Calculated properties

Ir grown on Ir(111) by thermal ALD from alternating exposures to (MeCp)Ir(cod) and O3, doses: 10 Pa for 2 s then 100 Pa for 10 s, with 5 s purges, cod: 1,5-cyclooctadiene
functional: a mean-field microkinetic model on rev-vdW-DF2 (worse than guessing on published processes)
remark: this model missed its lab check; the model has no sink for the precursor's carbon, so any that stays limits growth; saturation is unsure, as dense layers rebuild the surface; self-limited growth
net Ir growth per cycle at 300 °C: 0.44 atoms/nm²